Relaxed structures from a DFT study of one impact of a neutral 25 eV Cl atom on initially bare Si(100), with buckled dimers (p(2×2)), after adding 13.5 F per nm²; incident along the normal, aimed at a point 0.1 Å from the highest Si atom, on a line that passes 1.30 Å from F 0.8 Å above the top and 1.50 Å from F 0.6 Å above the top

They can include metastable forms, forms that only their symmetry keeps from distorting, and reference structures, such as a clean host or a free molecule. Many lattices were held, and may come from another functional. Learned potentials proposed many of the starting structures, and made any amorphous part.

A slab after an impact (1 Cl, 32 F, 32 H and 112 Si atoms, net moment 1 μB), relaxed in r2SCAN with the first 64 atoms held:
177
Lattice="10.8715 10.8715 0 -10.8715 10.8715 0 0 0 24.9" pbc="T T F"
H -1.903 3.509 2
H 3.515 3.532 2.007
H -0.791 4.621 2
H 4.622 4.638 2.007
H -4.622 6.233 2.007
H 0.791 6.251 2
H -3.515 7.339 2.007
H 1.903 7.362 2
H -7.338 8.945 2
H 3.533 8.945 2
H -1.92 8.968 2.007
H 8.951 8.968 2.007
H -6.227 10.056 2
H -0.814 10.074 2.007
H 4.644 10.056 2
H 10.057 10.074 2.007
H -10.057 11.669 2.007
H -4.644 11.687 2
H 0.814 11.669 2.007
H 6.227 11.687 2
H -8.951 12.775 2.007
H -3.533 12.798 2
H 1.92 12.775 2.007
H 7.338 12.798 2
H -1.903 14.381 2
H 3.515 14.404 2.007
H -0.791 15.492 2
H 4.621 15.51 2.007
H -4.622 17.105 2.007
H 0.791 17.123 2
H -3.515 18.211 2.007
H 1.903 18.234 2
Si 0 0 2.928
Si -2.718 2.718 2.928
Si 2.718 2.718 2.928
Si -5.436 5.436 2.928
Si 0 5.436 2.928
Si 5.436 5.436 2.928
Si -8.154 8.154 2.928
Si -2.718 8.154 2.928
Si 2.718 8.154 2.928
Si 8.154 8.154 2.928
Si -5.436 10.872 2.928
Si 0 10.872 2.928
Si 5.436 10.872 2.928
Si -2.718 13.589 2.928
Si 2.718 13.589 2.928
Si 0 16.307 2.928
Si -1.359 1.359 4.287
Si -4.077 4.077 4.287
Si 1.359 4.077 4.287
Si -6.795 6.795 4.287
Si -1.359 6.795 4.287
Si 4.077 6.795 4.287
Si -9.513 9.513 4.287
Si -4.077 9.513 4.287
Si 1.359 9.513 4.287
Si 6.795 9.513 4.287
Si -6.795 12.231 4.287
Si -1.359 12.231 4.287
Si 4.077 12.231 4.287
Si -4.077 14.948 4.287
Si 1.359 14.948 4.287
Si -1.359 17.666 4.287
Si 0.006 2.718 5.64
Si 2.712 5.44 5.628
Si 0.004 8.145 5.559
Si 5.405 8.171 5.648
Si -2.713 10.855 5.63
Si 8.155 10.869 5.614
Si -5.416 13.563 5.593
Si -0.018 13.613 5.641
Si 5.433 13.584 5.585
Si 2.717 16.312 5.631
Si 0.02 19.009 5.561
Si -2.717 5.438 5.703
Si -5.44 8.147 5.686
Si -8.126 10.865 5.709
Si 2.722 10.887 5.697
Si -2.727 16.334 5.677
Si 1.316 6.826 6.933
Si -1.333 9.456 6.903
Si 6.768 12.232 6.927
Si -6.756 14.929 6.906
Si 4.094 14.929 6.931
Si 1.345 17.702 6.943
Si -1.301 20.366 6.87
Si 1.369 1.402 7.028
Si -1.321 4.051 7.046
Si 6.769 6.852 7.022
Si -4.109 12.192 6.98
Si 1.34 12.298 7.022
Si -1.314 15.004 7.04
Si -4.094 6.805 7.091
Si -6.766 9.478 7.134
Si 4.069 9.484 7.088
Si -0.026 10.838 8.237
Si -2.8 13.65 8.227
Si 5.352 5.46 8.296
Si 8.152 13.506 8.313
Si -8.075 13.637 8.338
Si -2.638 19.083 8.269
Si 0.002 21.703 8.272
Si 0.071 5.446 8.357
Si 2.586 8.14 8.391
Si -2.629 8.167 8.374
Si 5.504 10.868 8.368
Si 2.741 13.655 8.36
Si 5.398 16.22 8.375
Si 0.098 16.364 8.4
Si 2.649 18.964 8.424
Si -5.33 10.84 8.485
Si 3.561 6.331 9.549
Si 7.393 10.015 9.515
Si 9.113 11.739 9.503
Si 1.903 4.581 9.576
Si 4.034 12.167 9.619
Si 3.607 17.148 9.623
Si -3.471 9.942 9.715
Si -1.688 11.567 9.715
Si -6.78 12.214 9.707
Si 6.767 14.774 9.68
Si -4.124 14.959 9.718
Si 1.881 15.446 9.677
Si -1.298 17.755 9.683
Si -1.323 6.724 9.755
Si 1.146 9.47 9.765
Si 1.213 20.345 9.754
F -0.952 14.538 10.502
Si -2.288 13.594 10.708
F 1.27 1.484 10.832
Si -2.977 16.676 10.835
Si -3.026 5.563 10.865
F -4.225 6.657 10.868
Si 2.429 11.069 10.896
Si -8.508 11.161 10.868
F 6.821 6.987 11.046
Si 5.33 13.481 11.004
Si -5.628 13.731 11.037
F -0.806 11.196 11.081
Si -0.566 19.488 11.095
Si -0.499 8.409 11.163
F -0.497 3.536 11.275
F -6.015 8.678 11.274
F 4.804 8.68 11.281
F 1.509 12.333 11.253
Si 0.932 4.157 11.645
Si 4.045 7.31 11.591
Si -6.818 7.344 11.656
Si 8.207 9.733 11.673
F -6.655 14.793 11.667
Si -2.628 9.325 11.854
Si 9.173 11.798 11.879
F 4.481 14.53 11.86
Si 1.266 15.432 11.952
F 5.984 12.481 12.062
F 0.213 16.616 12.058
F 2.677 18.752 12.24
F 2.667 7.712 12.257
F 3.002 10.575 12.291
F -4.92 13.03 12.278
F -2.583 16.18 12.295
F -2.71 5.186 12.375
F 0.614 5.492 12.429
F -8.149 10.882 12.39
F 8.431 13.064 12.481
F 0.117 8.042 12.595
F -0.073 19.176 12.59
F -0.319 0.827 12.672
F 1.654 3.235 12.696
F 4.832 6.484 12.677
F -3.228 8.082 12.66
F 0.603 14.199 12.674
F -6.083 6.639 12.853
F 7.555 8.895 12.867
F 2.49 15.88 12.853
Cl -2.692 10.788 13.275
